{"formula": "ordered Hf0.5Zr0.5O2", "sg": "Pc, no. 7", "case": "nearest-neighbor La_Zr–W_Hf pair, polar orthorhombic phase, Hf and Zr in alternate (001) planes, charge -1, spin 1, about C1 symmetry, nucleus: Hf with 7 O at 2.05 to 2.24 Å, 3.5 Å from the atom with the most spin", "xc": "r2SCAN on HSE06 geometries", "remark": "hardly checked against measurements for such a metal; the isotropic part lacks core polarization", "isotropic component of the ¹⁷⁷Hf hyperfine tensor [MHz]": 5.41, "dipolar ¹⁷⁷Hf hyperfine coupling constant T (A∥ = a_iso + 2T) [MHz]": 0.30}